Computed values

We ran r2SCAN molecular dynamics on the recoil ejection of F from the surface of hydrogen-terminated silicon (110) surface (one H per topmost atom) after replacing 0.8 hydrogen atoms per square nanometer with fluorine (7.016 eV F recoil perpendicular to and away from the surface, outermost site, 1 F–Si surface bond, cell area 1.25 nm², 0 K, one run) and found that its maximum restoring force F_max on F is 3.54 eV/Å, its fluorine height increase Δh at peak force is 0.54 Å, its outgoing angle θ_out measured from the normal as the F gets clear of the surface is 26 degrees, its kinetic energy of F parallel to the surface at the moment of escape is 0.20 eV, its lattice kinetic energy as the departing F atom clears the slab is 0.31 eV and its displacement of the most displaced slab atom as the fluorine atom clears the surface is 0.49 Å.